First-principles data

We ran transition-state theory on optB88-vdW//r2SCAN+rVV10 on the reaction [C2H5S]* + HfCl4 → Cl* + [C2H5S]HfCl3 at a full inhibitor layer of ethanethiol (bound by EtSH + OH* → C2H5S* + H2O; 3.3 per nm²), less one molecule per cell, on a-HfO2 (6.7 OH/nm²) (surface cell area 1.19 nm², p = 10 Pa) (remark: not checked against measurements; from a constrained structure, not a true saddle; in the adsorbed product the ligand only bridges to the surface; one patch of a glass that a learned potential made; the true top may be higher; with estimated vibrations) and found that its log10 of the reverse rate constant in s⁻¹ at 250 °C is 7.8.